First-principles data

formula & space group & case & theory & remark & result \\
\hline
TiSn2S5Se & P3m1 & - & rev-vdW-DF2 & doubtful: the gap is so narrow that the bands may be crossed or inverted & theoretical band gap 0.07 eV \\
AgCu5Al2 & R-3m & - & rev-vdW-DF2 & - & volume 13.3 Å³/atom \\
orthorhombic TiTaNbAl$_{9}$ & Fmm2, no. 42 & - & r²SCAN & - & longest distance from Ta to its first shell of neighbours 2.874 Å \\
tetragonal La$_{2}$PbS$_{4}$ & I-42d, no. 122 & +3% uniaxial strain along [110] & PBE & doubtful & mean electron effective mass 0.54 m_e \\